DFT results

(0001) surface of β-Si3N4 terminated by NH2 (6.0 nm⁻²) and NH (6.0 nm⁻²), etch step (*N)2(*NH)Si(CH3) + HCl(g) → (*N)2(*NH)SiCl + CH4(g) (HCl replacing CH3), lateral cell size: 1.50 nm² by r²SCAN+rVV10 (remark: not checked against measurements) → ΣE(isolated products) − ΣE(isolated reactants) -1.30 eV, reaction energy from separated reactants to adsorbed products -1.43 eV, desorption energy E_des of the volatile product 0.14 eV
Al3Zr (I4/mmm), freestanding 1.94-nm-thick (001)-oriented thin film, D0_23, 13-layer slab, both surfaces Al-terminated, cut 2.14 Å above the underlying Al/Zr layer, T = 300 K, transport along [010] by RPBE on rescaled r²SCAN geometries (remark: not checked against measurements) → ballistic conductance divided by width (G_b/W) 12.5 G₀/nm, area-specific ballistic conductance G_bal/A 0.494 ×10¹⁵ S/m², Sharvin conductance per unit area relative to the bulk value 1.16, conductivity ratio σ/σ_bulk assuming equal, constant relaxation times 1.05
one Ne atom on free-standing pristine monolayer InSe, at its minimum within the opening by r²SCAN+rVV10 → perpendicular distance to the sheet mid-plane 0.00 Å, partial charge on Ne (Bader) -0.10 e, shortest distance between the guest Ne and the In atoms of the sheet 2.83 Å, average in-plane displacement of the opening's nearest atoms away from the guest 0.15 Å, largest shift in position of a sheet atom 0.15 Å, total spin magnetic moment 0.00 μB
In-doped m-HfO2 (P21/c), 6.25 cat% In, with 1.56% compensating O vacancies, on a (001) polar-phase template at 0% epitaxial strain, in its own energetically favored orientation, one Hf30In2O63 quasirandom configuration by r²SCAN+rVV10 (remark: not checked against measurements) → total energy difference with respect to the Pca2_1 ferroelectric film -36.6 meV per formula unit
a-In–Ga–Zn–O with cation ratio In:Ga:Zn = 2:3:1, O atom (bonded to 3 Ga; 3.15 Å from the defect) at an O vacancy (charge 0; the missing O was bonded to 2 In and 2 Ga; nearest metals Ga at 1.6 Å, In at 2.0 Å, In at 2.2 Å, Ga at 2.2 Å and Zn at 3.5 Å) by LAK on r²SCAN geometries (remark: such values missed their lab check; a learned potential made the glass) → ¹⁷O quadrupolar coupling constant C_Q 4.99 MHz
Ta2N (P-3m1), freestanding 0.49-nm-thick (0001)-oriented thin film, 3 atomic planes, Ta termination top and bottom, bulk-truncated d_12(Ta–N) = 1.26 Å, 300 K, I ∥ [1-100] by PBEsol + non-self-consistent spin-orbit coupling on rescaled r²SCAN geometries (remark: not checked against measurements) → ballistic conductance divided by width (G_b/W) 5.58 G₀/nm, area-specific ballistic conductance G_bal/A 0.887 ×10¹⁵ S/m², Sharvin conductance per unit area relative to the bulk value 1.35, conductivity ratio σ/σ_bulk assuming equal, constant relaxation times 1.27
MoP (P-6m2), freestanding 0.84-nm-thick (10-10)-oriented thin film, 6 atomic layers thick, different top and bottom surfaces, ordered adsorption of O (9.7 atoms/nm²) on the P-terminated top only, conduction along [1-210] at 300 K by PBEsol + non-self-consistent spin-orbit coupling on rescaled r²SCAN geometries (remark: not checked against measurements) → ballistic conductance divided by width (G_b/W) 5.84 G₀/nm, area-specific ballistic conductance G_bal/A 0.542 ×10¹⁵ S/m², Sharvin conductance per unit area relative to the bulk value 0.864, conductivity ratio σ/σ_bulk assuming equal, constant relaxation times 0.581, ballistic conductance normalised by that of the bare film for the same transport direction 0.740
low quartz (SiO2), C at the O position complexed with the Li interstitial, charge 0, spin 1/2, about C1 symmetry, nucleus: Si with 3 O at 1.61 to 1.63 Å and 1 C at 1.83 Å, 1.83 Å from the atom with the most spin by r²SCAN on HSE06 geometries (remark: the isotropic part lacks core polarization) → Si-29 contact hyperfine constant 44.9 MHz, ²⁹Si dipolar hyperfine coupling T (A∥ = a_iso + 2T) -1.52 MHz
reaction Ni(iPr-amd)2(g) + AlI3(g) → NiAl(s) + HiPr-amd(g) + CH3CHCH2(g) + 2/3 CH3CCH(g) + CH3CN(g) + HCN(g) + 5/3 H2(g) + 3/2 I2(g), HiPr-amd: N,N'-diisopropylacetamidine, iPr-amd: N,N'-diisopropylacetamidinate by rev-vdW-DF2 (remark: this method missed its lab check, putting depositions too far uphill) → ΔE_elec of reaction 5.80 eV, ΔG_rxn (200 °C, each gas at 1 bar) 0.73 eV, ΔG_rxn (300 °C, each gas at 1 bar) -0.18 eV, ΔG_rxn (400 °C, each gas at 1 bar) -1.08 eV
C2H5(ad) on a Ru(0001) slab preloaded with 2.5 acac ligands per nm², 1.59 nm² cell, acac: acetylacetonate by rev-vdW-DF2 → d(C_ads–Ru_surf), shortest 2.18 Å, d(H_ads–Ru_surf), shortest 1.90 Å, maximum C–H bond distance in the adsorbate 1.17 Å, C–C bond length in the adsorbate 1.54 Å
Ge(111):H (1 H per top Ge), etch step (*Ge)Ge(OH)3 + HCl(g) → *GeH + GeCl(OH)3(g) (HCl breaking the last Ge-Ge back bond), lateral cell size: 1.25 nm² by transition-state theory on HSE06-D3(BJ)//r²SCAN+rVV10 with a ωB97M-V cluster correction (remark: r2SCAN+rVV10 missed its lab check on barriers) → log₁₀[r(1 Torr, 25 °C)/s⁻¹] for reaction from the gas phase (r per free site) -22.1, log₁₀[r(1 Torr, 250 °C)/s⁻¹] for reaction from the gas phase (r per free site) -12.0, log₁₀[r(1 Torr, 600 °C)/s⁻¹] for reaction from the gas phase (r per free site) -6.5, log10(k/s⁻¹) for barrier crossing from the adsorbed state at 25 °C -17.5, log10(k/s⁻¹) for barrier crossing from the adsorbed state at 250 °C -4.9, log10(k/s⁻¹) for barrier crossing from the adsorbed state at 600 °C 1.8
SiO2 (amorphous, Si:OH = 6:1, model formula Si36O75H6), one Cl2 molecule, at one cell's bottleneck, in a ring of 8 Si and 8 O atoms, centred 0.69 Å from the nearest atom of the undisturbed glass, closest contact Cl to H 2.17 Å by r²SCAN+rVV10 (remark: not checked against measurements; the glass is a bond-switching model; a lower path may be missing) → activation energy of permeability (peak of the lowest-barrier path across the glass, gas-phase reference) 2.18 eV, activation energy for diffusion, from the most stable site to the top of the easiest path through the glass 2.75 eV, zero-point contribution to the permeation barrier 0.05 eV
Mg3CdTe4 (P-43m), Sc at the Cd position, ordered alloy, under the most favorable growth conditions for the defect, Δμ_Sc = -2.06 eV and Δμ_Cd = 0 eV relative to the elemental phases by r²SCAN+rVV10 with HSE06 band edges + a polaron self-interaction correction (remark: not checked against measurements) → E_f(q = 0, E_F = E_VBM) 1.28 eV
MoBr4 + SiCl2 → Mo(SiBrCl2)Br3 (insertion, gas phase) by PBE0-D3(BJ)//ωB97X-D3(BJ) (remark: the same calculation in ωB97M-V missed its lab check on transition metals' reaction enthalpies) → reaction enthalpy ΔH_r (298 K) -161.3 kJ/mol
elementary step SiHCl3* → SiHCl2* + Cl* on the Si termination of tetragonal MoSi2(112) at 5.6 nm⁻² I precoverage, periodic surface cell of 1.24 square nanometres by RPBE//rev-vdW-DF2 (remark: the surface itself rearranges; the barrier may be too high, as the path starts above the reactants' lowest state; the layer rearranges into a higher form than its reference, and a lower one may exist; the search may have missed a lower arrangement of the layer; the reactant is unbound in this method, so this means little) → reaction barrier measured from the adsorbed reactant 2.84 eV
reaction Ni(acac)2* → Ni(CH3C(O)CHC(CH2)O)(acac)* + H* on Ni/Si-terminated NiSi(111) precovered with 3.9 CH3 per nm², 1.54 nm² cell, acac: acetylacetonate by harmonic transition-state theory on r²SCAN+rVV10//rev-vdW-DF2 (remark: the same calculation in rev-vdW-DF2 missed its lab check on clean surfaces' barriers; may be too fast, as any rise to the separated fragments isn't counted) → log₁₀ of the forward rate constant k_f (s⁻¹) at 200 °C 1.4, log₁₀ of the forward rate constant k_f (s⁻¹) at 300 °C 3.3, log₁₀ of the forward rate constant k_f (s⁻¹) at 400 °C 4.8
H2O2_ad → 2 OH_ad on Co(0001) by optB88-vdW//rev-vdW-DF2 (remark: not checked against measurements) → ΔE of reaction with adsorbates at infinite separation -4.03 eV
the gas-phase protolysis SiBr4 + (CH3)2NNH2 → SiBr3NHN(CH3)2 + HBr by ωB97X-D3(BJ) → d(Si-Br) for the reacting bond of reactant 1 2.18 Å, MBO(Si–Br) for the reacting bond in the first reactant 1.26, Hirshfeld charge of Si in the first reactant 0.25 e, second reactant's reacting H–N bond length 1.01 Å, Mayer bond order of the reacting H-N bond in the second reactant 0.99
a single Mo adatom on Al(111) with Ru in a quarter of its top layer by r²SCAN+rVV10 (remark: functionals disagree on its spin; the added element's arrangement is assumed) → nearest Al neighbor distance in the transition-state geometry of the most favorable hop 2.59 Å, transition-state height above the clean surface's topmost atom, for the lowest-barrier hop 1.98 Å, adatom local spin magnetic moment, magnitude, by Hirshfeld analysis at the saddle of the minimum-barrier hop 3.99 μB
reaction Cu(hfac)(cod)(g) + 3 AlH3(N(CH3)3)(g) → CuAl2(s) + AlH2(hfac)(g) + cod(g) + 3 N(CH3)3(g) + 7/2 H2(g), cod: 1,5-cyclooctadiene, hfac: hexafluoroacetylacetonate by r²SCAN+rVV10//rev-vdW-DF2 (remark: this method missed its lab check, putting depositions too far uphill) → ΔE_elec of reaction -1.31 eV, ΔG_rxn (200 °C, each gas at 1 bar) -4.29 eV, ΔG_rxn (300 °C, each gas at 1 bar) -4.86 eV, ΔG_rxn (400 °C, each gas at 1 bar) -5.43 eV
clean m-HfO2(-111), Cl atom (in Cl2Si; bonded to Si, and to Hf of the surface) of the adsorbed product of the step SiCl3* → SiCl2* + Cl* (earlier: Si2Cl6 dissociates at its bond to SiCl3; SiCl3 = trichlorosilyl), surface coverage 0.76 nm⁻² by r²SCAN on r²SCAN+rVV10 geometries (remark: the product may have lower forms) → Q_Bader of Cl (ground state) -0.75 e, QTAIM charge of Cl in the presence of the core hole, including the hole's charge -0.01 e, Bader electron gain ΔN of the adsorbate in response to core ionization (overestimates the transferred charge) 0.19
Ag adatom on bare TaC(100) by r²SCAN+rVV10 (remark: this method missed its lab check on barriers) → lowest hopping diffusion barrier 0.069 eV
reaction Rh(Cp)* → Rh(cyclo[CCHCHCHCH])* + H* on Al/Rh-terminated RhAl(110) precovered with 2.0 Al(CH3) per nm², periodic surface cell of 1.01 square nanometres by RPBE//rev-vdW-DF2 (remark: an adsorbed state may be short-lived) → activation energy of the reverse reaction from the separately adsorbed products 0.57 eV
reaction cyclo[C(CH2CH3)CH2CH2CHCH]* → EtCpH* + H* on Rh(100), EtCpH: 1-ethylcyclopentadiene by optB88-vdW//rev-vdW-DF2 (remark: not checked against measurements) → ΔE of reaction with adsorbates at infinite separation -0.39 eV